First-principles data

optB88-vdW//rev-vdW-DF2 run on reaction C2H6* → 2 CH3* on Al/Cu-terminated θ-CuAl2(101) (remark: the same calculation in rev-vdW-DF2 missed its lab check) finished: activation barrier relative to the adsorbed reactant = 2.41 eV, energy of the activated complex relative to the reactant in the gas phase = 2.15 eV
optB88-vdW//rev-vdW-DF2 run on Rh(CO)2* → Rh(CO)* + CO* on the Al/Rh-terminated RhAl(110) surface with 11.9 preadsorbed Al atoms/nm², 1.01 nm² cell (remark: the same calculation in rev-vdW-DF2 missed its lab check on clean surfaces' barriers; the barrier may be too high, as the path starts above the reactants' lowest state) finished: activation barrier relative to the adsorbed reactant = 0.72 eV, TS energy shift, covered minus clean surface, gas-referenced = -0.24 eV
RPBE//rev-vdW-DF2 run on reaction Al(CH3CH(CH2)CH3)2(acac)* → Al(CH3CH(CH2)CH3)2* + acac* on Al-terminated NiAl(100), acac: acetylacetonate (remark: only an estimate, as no saddle converged) finished: activation barrier relative to the adsorbed reactant = 0.85 eV, energy of the activated complex relative to the reactant in the gas phase = -0.16 eV
RPBE//rev-vdW-DF2 run on MoCl4* → MoCl3* + Cl* on Mo(321) precovered with 7.2 CH3/nm², 1.11 nm² cell (remark: the layer rearranges into a higher form than its reference, and a lower one may exist; an adsorbed state may be short-lived; the saddle has no imaginary mode on a rigid slab; the search may have missed a lower arrangement of the layer) finished: activation barrier relative to the adsorbed reactant = 0.38 eV
optB88-vdW//rev-vdW-DF2 run on decomposition of adsorbed Ti(CH3)Cl3 to adsorbed Ti(CH3)Cl2 and adsorbed Cl on silicon-terminated C54 TiSi2(111) with 5.9 preadsorbed iodine atoms per square nanometer, 1.36 nm² cell (remark: the same calculation in rev-vdW-DF2 missed its lab check on clean surfaces' barriers; an adsorbed state may be short-lived; the layer has a lower arrangement that the search missed) finished: activation barrier relative to the adsorbed reactant = 0.39 eV
optB88-vdW//rev-vdW-DF2 run on reaction Rh(CH2CHCHCH2)(Cp)* → Rh(CH2CHCHCH2)* + (Cp)* on Rh(100) (remark: the same calculation in rev-vdW-DF2 missed its lab check; an adsorbate's ring lies on the surface, and has nearly left its metal; it probably has a faster way to split) finished: activation barrier relative to the adsorbed reactant = 0.59 eV
RPBE//rev-vdW-DF2 run on HCOOH(a) → CHOH(a) + O(a) on the Ru(0001) surface with a preadsorbed chlorine density of 5.9 atoms/nm², 1.02 nm² cell finished: activation barrier relative to the adsorbed reactant = 1.39 eV, TS energy shift, covered minus clean surface, gas-referenced = 0.62 eV
r2SCAN+rVV10//rev-vdW-DF2 run on reaction Sc(Me-amd)Cp2* → Sc(cyclo[CCHCHCHCH])(Me-amd)(Cp)* + H* on Al/Sc-terminated Al3Sc(111) precovered with 2.0 (Cp) per nm², 2.03 nm² cell, Me-amd: N,N'-dimethylacetamidinate (remark: the same calculation in rev-vdW-DF2 missed its lab check on clean surfaces' barriers) finished: activation barrier relative to the adsorbed reactant = 1.36 eV